Simulation summary

Compound & Case & Method & Remark & Reaction energy (electronic) [eV] & ΔG at 200 °C with each gas at 1 bar [eV] & ΔG at 300 °C with each gas at 1 bar [eV] & ΔG at 400 °C with each gas at 1 bar [eV] \\
\hline
the reaction MoOCl4(g) + 7 SiHCl3(g) → MoSi2(s) + 4 SiCl4(g) + SiCl3OH(g) + 6 HCl(g) & - & rev-vdW-DF2 & this method missed its lab check, putting depositions too far uphill & 0.01 & -1.44 & -1.74 & -2.04 \\
the reaction W(C6H6)2(g) → W(s) + 2 C6H6(g) & - & rev-vdW-DF2 & this method missed its lab check, putting depositions too far uphill & -2.49 & -3.23 & -3.38 & -3.54 \\
reaction Ir(hfac)(CO)2(g) + CH3OH(g) + 7/2 O2(g) → Ir(s) + 3 CF2O(g) + 3 CO2(g) + 2 CO(g) + 3/2 H2(g) + H2O(g) & hfac: hexafluoroacetylacetonate & optB88-vdW//rev-vdW-DF2 & this method missed its lab check, putting depositions too far uphill & -12.53 & -16.43 & -17.14 & -17.85 \\
reaction Pt(acac)2(g) + 6 N2H4(g) → Pt(s) + 6 HCN(g) + 4 CO(g) + 7 H2(g) + 6 NH3(g) & acac: acetylacetonate & optB88-vdW//rev-vdW-DF2 & this method missed its lab check, putting depositions too far uphill & 5.90 & -7.65 & -9.96 & -12.28 \\
reaction Hf(N(CH3)2)3Cp(g) + SiCl4(g) → HfSi(s) + 4 C2H4(g) + 3 HCN(g) + 4 HCl(g) & - & RPBE//rev-vdW-DF2 & this method missed its lab check, putting depositions too far uphill & 9.09 & 1.65 & 0.28 & -1.07 \\
reaction Co(acac)2(g) → Co(s) + 3 C2H4(g) + 4 CO(g) + H2(g) & acac: acetylacetonate & RPBE//rev-vdW-DF2 & this method missed its lab check, putting depositions too far uphill & 5.10 & -0.83 & -1.91 & -2.98 \\
reaction 1/3 [CuCl]3(g) + 1/2 H2O(g) → Cu(s) + 1/4 O2(g) + HCl(g) & - & r2SCAN+rVV10//rev-vdW-DF2 & this method missed its lab check, putting depositions too far uphill & 0.90 & 0.62 & 0.58 & 0.54 \\
reaction Ni(Me-amd)2(g) + 8 O3(g) → Ni(s) + 4 CO2(g) + 4 HCN(g) + 7 H2(g) + 8 O2(g) & Me-amd: N,N'-dimethylacetamidinate & rev-vdW-DF2 & this method missed its lab check, putting depositions too far uphill & -19.57 & -30.17 & -32.06 & -33.95 \\
Ti(CH₃CH(CH₃)O)4 + 2 SiH₃CH₃ → TiSi₂ + 4 CH₃C(CH₃)O + 4 H₂ + 2 CH₄, with TiSi₂ as the solid and all other species gaseous & - & r2SCAN+rVV10//rev-vdW-DF2 & this method missed its lab check, putting depositions too far uphill & 5.30 & 0.00 & -0.96 & -1.92 \\